Calculated properties

LDA gives HgInTeI (P3m1) (remark: without LO-TO splitting) a highest optical phonon frequency at Γ of 198 cm-1.

LDA predicts that GaZn3Au4Ca2 (P-4m2) (remark: doubtful) has an electronic DOS in a window of about ±0.2 eV centered on the Fermi energy of 0.427 states/eV per atom.

HSE06+BSE predicts that Cu2ScYO4 (P-3m1) (-3.6% isotropic strain within the (0001) plane) has a real part of the complex refractive index at 589 nm with excitonic effects of 2.403.

DD-PBE0 predicts that Cl (Cmce) has a calculated minimum direct band gap of 6.203 eV.

r²SCAN0 predicts that ordered Ge0.5Si0.5O2 (Fdd2) (+3% strain applied along the [001] axis) has a calculated electronic band gap of 7.47 eV.

HSE06 gives Pd3AuY2 (P4mm) (+1.5% strain applied along the [100] axis) a cell volume per atom of 19.7 Å³/atom.

HSE06 gives dimagnesium iron hexahydride (Fm-3m) a calculated electronic band gap of 4.24 eV.

HLE17 predicts that Al3Ag (P6_3/mmc) has an electronic DOS in a window of about ±0.2 eV centered on the Fermi energy of 0.424 states/eV per atom.

mBEEF predicts that GaCo4Mn3 (P4/mmm) (remark: doubtful: it includes the strain energy of another functional's geometry) has a ΔH_f of -0.20 eV atom⁻¹.

MACE-MPA-0 (machine-learned potential) gives AgCu3O4 (Pmmm) a compression modulus of 119 GPa.

RS-DDH gives C5H6N4S (P2_1) a calculated minimum direct band gap of 3.101 eV.

r2SCAN gives YZn2SrTe4 (P2/m) a compression modulus of 38 GPa.

r2SCAN gives AgFe8 (I4/mmm) an electronic DOS in a window of about ±0.2 eV centered on the Fermi energy of 0.636 states/eV per atom, a spin polarization near the Fermi level of -60.15 % and a maximum spin magnetic moment on a single atom of 2.740 μB.

PBEsol+SOC gives SnMn3 (Fm-3m) (-4.5% strain applied along the [001] axis) (remark: not the ground state; doubtful) a net spin moment of 0.25 μB per atom.

HSE06 predicts that MoInF6 (Fm-3m) has a net spin moment of 0.38 μB per atom.

PBEsol gives lead monotelluride (P6_3mc) (in the HgTe lattice) (remark: doubtful: the gap is so narrow that the bands may be inverted) an electron effective mass m* of 0.44 m_e. When unstrained PbTe (halite, Fm-3m) is measured, the electron mass is 0.21 m_e (density-of-states).

mBEEF predicts that V2Fe3Ni4 (C2/m) (remark: doubtful: it includes the strain energy of another functional's geometry) has a ΔH_f of -0.17 eV atom⁻¹.

r2SCAN predicts that Ga3Al3As2Sb4 (P3m1) (-2.4% biaxial strain in the (10-10) plane, other dimensions held) has a strain energy E_s of 14.94 meV/atom and a direction-averaged in-plane stress σ_ip (positive for tension) of -3.850 GPa.

MACE-MPA-0 (machine-learned potential) gives Mo5VSi2 (P-4m2) a cell volume per atom of 14.6 Å³/atom.

PET-OMAD-S (machine-learned potential) gives ordered Sn0.5Ge0.5Pb2 (Cm) a compression modulus of 34 GPa.

PBEsol+SOC gives PtCo2 (P-3m1) (+2% biaxial strain parallel to (0001), zero out-of-plane strain) an electronic DOS in a window of about ±0.2 eV centered on the Fermi energy of 0.947 states/eV per atom, a maximum spin magnetic moment on a single atom of 1.784 μB and a magnitude of the largest atomic orbital magnetic moment of 0.095 μB.

HSE06+D3(BJ) predicts that Ga2STe2 (C2/m) (+3.6% shear strain between [001] and [010]) has a calculated electronic band gap of 1.60 eV.

r²SCAN+SOC gives W3VNb2 (P4/mmm) a cell volume per atom of 16.0 Å³/atom.

HSE06 predicts that ZnSnCl6 (P-3) has a cell volume per atom of 26.4 Å³/atom.

HSE06 gives Zn3MgS2Se2 (Pmm2) a compression modulus of 64 GPa.

SevenNet-0 (machine-learned potential) predicts that Sc5Mn4Cu (P4/mmm) has a compression modulus of 59 GPa.

MACE-MPA-0+D3(BJ) (machine-learned potential) predicts that ScYN2 (C2) (+2% isotropic strain within the (010) plane) has a strain energy E_s of 13.92 meV/atom and a direction-averaged in-plane stress σ_ip (positive for tension) of 8.309 GPa.

PET-OMat-S (machine-learned potential) gives PbNi3Ca8 (Pm) a lowest zone-center optical phonon frequency (negative if imaginary) of 21.45 cm-1.

r2SCAN gives CdCu4Zr (F-43m) (in the ZrCu4Zn lattice) a VRH Poisson's ratio of 0.304, a longitudinal sound velocity v_l (polycrystalline) of 5.581 km s⁻¹, a v_t (polycrystal) of 2.963 km s⁻¹ and a Debye temperature from elastic constants of 413.4 K.

LDA gives NbRbCs2OF5 (I4mm) a ΔH_f of -3.16 eV atom⁻¹.

PBEsol+DMFT gives Sn4AgCo2 (R-3m) a largest screened d-shell local moment in the paramagnetic phase of 0.149 μB, a largest unscreened (instantaneous) d-shell local moment of 1.347 μB and a quasiparticle mass enhancement of 1.266.

HLE17 gives Zn2HgSnS4 (I-42m) an electron effective mass m* of 1.26 m_e.